DFT results

Within vdW-DF-C09, Ge$_2$V$_2$Te$_5$ (space group P$\bar{3}$m1, No. 164) (P$\bar{3}$m1 chemical order, 0% hetero-pairs) (remark: doubtful) is found to have a near-Fermi-level density of states (DOS, window half-width ≈ 0.4 eV) of 0.785 states/eV per atom and a spin polarization near the Fermi level of 65.38 %.
Ti$_3$NbO$_8$ (space group Pmm2, No. 25) ((010) plane strained biaxially by +2.4%, remaining dimensions unchanged) was studied in PW91 (remark: doubtful), where its near-Fermi-level density of states (DOS, window half-width ≈ 0.4 eV) equals 0.344 states/eV per atom.
Within revPBE, Cu$_8$PdMg$_3$ (space group P$\bar{4}$m2, No. 115) (+6.75% shear deformation between [100] and [001]) is found to have a near-Fermi-level density of states (DOS, window half-width ≈ 0.4 eV) of 0.350 states/eV per atom.
Sn$_4$CuAu$_3$ (space group Pmma, No. 51) (uniaxially strained by +3% along [001], zero transverse strain) was studied in DFT-PBEsol, where its near-Fermi-level density of states (DOS, window half-width ≈ 0.4 eV) equals 0.376 states/eV per atom.